At the DFT (r2SCAN) level, Ge impurity at the (10-11) symmetric tilt boundary with [1-210] tilt axis in hexagonal close-packed Ru (Ru substitutional site, 2.3 Å off the boundary plane, 1 solute/0.66 nm²) (remark: this method missed its lab check) shows a solute binding energy relative to a substitutional site in bulk Ru, negative if bound of -0.19 eV.
At the r2SCAN ΔSCF on r2SCAN+rVV10 geometries level, a C atom (in CO; bonded to O, and to Ni of the surface) of reacted COS (split into CO (on Ni) and S (on Al and Ni)) on clean NiAl(110) surface (surface coverage 1.08 nm⁻²) (remark: not checked against measurements; other products may be lower) shows a C 1s CLS with the bare substrate's work function added, vs. gaseous COS (C site bonded to O and S) of -4.39 eV, an initial-state part of the C 1s shift (relative to C bonded to O and S in gaseous COS, after adding the adsorbate-free surface's work function) of -0.51 eV and a final-state (screening) part of the C 1s shift (relative to C bonded to O and S in gaseous COS, after adding the adsorbate-free surface's work function) of -3.88 eV.
According to DFT (r2SCAN), Y substituting for Si in 4H-SiC (P63mc) (most stable configuration of each charge state) (remark: not checked against measurements) has a defect relaxation volume in charge state -1 at E_F = E_VBM of 15.0 Å3, a relaxation volume ΔV_rel of the -1 charge state, Fermi energy at the conduction band edge of 14.6 Å3, a gradient of formation energy against tensile biaxial strain, (001) plane, charge -1, p-type limit (E_F at VBM) of -406 meV/% and a linear coefficient of E_f(ε) for uniaxial stress in the [100] direction, ε > 0 in tension, charge state -1, ε_F at the VBM of -162 meV/%.
According to PBE0-D3(BJ) on r2SCAN+rVV10 geometries, the reaction Si-N + H2O → Si-OH + H-N of one molecule with one Si-N bond in non-crystalline SiOCN with 11 atom % H (represented by Si40O40N18C10H14) (one typical scissile bond of 1.73 Å, first coordination shell of the attacked Si: 2 O, 1 N, 1 C, of the leaving N: 3 Si at 116° and 118° from the bond) (remark: barely checked against measurements; the glass is a bond-switching model; probably about 0.2 eV too low, to judge by coupled cluster on molecules; the attacked bond doesn't fully break; a higher saddle may lie on the way) has a transition-state energy relative to the gas-phase molecule and pristine glass of 1.59 eV and an E_TS − E(lowest state of the molecule beside the bond) of 2.17 eV.
According to HSE06 ΔSCF on r2SCAN geometries, Li substituting for Zn in monoclinic InGaZnO4 (P2/m) (Ga and Zn ordered in rows, charge -1, atom: Zn with 5 O at 1.96 to 2.25 Å, 3.2 Å from the defect) (remark: such values missed their lab check, which had only other elements) has a Zn 2p BE shift vs. pristine crystal of -0.46 eV.
According to HISS, near-interface oxygen vacancy in a-HfO2/a-InGaZn4O7 (1.0 Å deep in the a-HfO2 layer measured from interface 1, bonded to 2 Hf and 1 Zn) (remark: one site in one model; one charge is only metastable; the defect moves or rebonds away from this site; not converged with the cell's size; a charge may be bound only by the small cell; a lower structure may be missing; the same calculation in HSE06 missed its lab check) has a (+2/+1) charge transition level above the VBM of amorphous InGaZn4O7 of 5.98 eV.
According to DFT (r2SCAN), the F-N pair (F_O–N_O) in sinoite (Si2N2O) (charge 0, Cs symmetry, local vibrational mode: the 2nd highest of 2, in a phonon gap) (remark: its lab check passed, but had no case like this; may lie within the host's longitudinal optical band) has a harmonic vibrational frequency of 800 1/cm and a harmonic vibrational frequency with the defect's ¹⁴N replaced by ¹⁵N of 796 1/cm.
At the hybrid DFT (HSE06) level, Cu substituting for Hf in monoclinic HfO2 (charge -2, spin 1/2, about C1 symmetry, nucleus: O with 1 Cu at 1.93 Å and 2 Hf at 2.01 to 2.08 Å, 1.93 Å from the atom with the most spin) shows a principal component of A(¹⁷O) with the smallest absolute value of -34.6 MHz, an oxygen-17 hyperfine interaction tensor eigenvalue with the middle absolute value of -35.0 MHz, a principal component of A(¹⁷O) with the largest absolute value of -69.8 MHz and a core contribution to the ¹⁷O Fermi contact term of 8.83 MHz.
At the B2GP-PLYP-D3(BJ)//ωB97X-D3(BJ) level, the gas-phase dissociative ionization e⁻ + Ru(PhEt)(C4H6) → Ru(PhEt)⁺ + 1,3-C4H6 + 2 e⁻ (PhEt: ethylbenzene, ligand: butadiene) (remark: not checked against measurements) shows a thermochemical reaction threshold ΔE(0 K) of 10.13 eV.
According to DFT-PBEsol, tetragonal P42/nmc ZrO2 with Li substituting 6.25% of the cation sites and charge-compensating vacancies on 4.69% of the O sites (zero stress, one Zr30Li2O61 special quasirandom structure (SQS)) (remark: the same calculation in r2SCAN+rVV10 missed its lab check; the tetragonal cell has distorted in this method) has an energy referenced to the monoclinic P2_1/c phase of 1.6 meV per formula unit.
According to transition-state theory on r2SCAN+rVV10, Mo(CO)6 adsorbed on a full inhibitor layer of methanesulfonic acid (bound by MeSO3H + OH* → CH3SO3* + H2O; 3.6 per nm²) on a-Al2O3 (7.2 OH/nm²) (1.11 nm² slab cell, gas phase at 10 Pa) (remark: not checked against measurements; one patch of a glass that a learned potential made; the slab has a lower form; with estimated vibrations) has a log10 of the equilibrium fractional coverage of the molecular (non-dissociated) precursor state at 250 °C, ignoring its reactions of -8.4.
According to RPBE, Mo migration by the vacancy mechanism in fluorite-type CoSi2 (Fm-3m) (path: the lowest for long-range travel, on Co's site, paired with a vacancy of Co) (remark: not checked against measurements) has a lowest principal value of the elastic dipole difference, saddle point minus orientation-averaged ground state (positive = expansive) of -1.0 eV, a middle principal value of the elastic dipole difference between the transition state and the orientational average of the ground state, positive for expansion of 7.1 eV and a ΔP_max, largest principal elastic dipole of the transition state after subtracting the orientation-averaged ground-state dipole (positive for dilatation of the crystal) of 11.6 eV.
According to RPBE, a 3-atom Co cluster on bare TiC(100) (unreacted with the surface) (remark: the same calculation in r2SCAN+rVV10 missed its lab check; its magnetic state differs between methods) has an energy of the heaped or upright form less the flat-lying form of 1.22 eV.
At the PBE0-D3(BJ)//ωB97X-D3(BJ) level, the gas-phase ion-pair formation e⁻ + nPrSH → nPr⁺ (rearranged) + SH⁻ + e⁻ (parent molecule: 1-propanethiol) (remark: not checked against measurements) shows a thermochemical reaction threshold ΔE(0 K) of 8.09 eV.
At the PBEsol + Boltzmann transport with electron-phonon scattering level, rock salt LuBi (remark: the same calculation in r2SCAN missed its lab check; without dispersion, so weakly bound layers or chains may lie too far apart) shows a phonon-limited electrical resistivity at 295 K of 19.9 micro-ohm cm and a λ_mfp at 295 K, from ρλ/ρ_e-ph of 24.0 nm.
According to TASK on r2SCAN geometries, 4H-SiC (space group P6₃mc) in which Ge replaces 2.08% of the C atoms (1.0×10²¹ cm⁻³) (periodic neutral impurity centers of 3m symmetry, pseudo-cubic site with a first shell of 4 Si, pristine r2SCAN lattice vectors, non-SOC calculation) (remark: not checked against measurements; another form is close in energy, and other methods may prefer it) has a change in VBM energy due to doping, with the host atom cores as reference of 0.362 eV, a band-unfolding weight of the VBM state of 53 %, a Ge character at the top of the valence band of 19 %, a CBM shift upon doping, with host-core alignment of 0.015 eV, an unfolded weight at the conduction band edge E_c of 98 % and a Ge share of the CB edge of 1.5 %.